At the LDA level, Bi2Sb2S3Te3 (Cm) (remark: doubtful: it includes the strain energy of another functional's geometry) shows an E_form of -0.23 eV/atom.
At the GGA-PBEsol level, the (11-20) surface of potassium sodium fluoride KNaF2 (R-3m) (7.0 Å film) shows a conduction band minimum below the vacuum level of 1.02 eV.